First-principles data

Compound	Symmetry	Functional	Theoretical E_gap [eV]	measured
hafnium oxide (HfO₂)	Pbcn	HSE	6.4	HfO2 (phase not stated): band gap = 5.65 eV (300 K)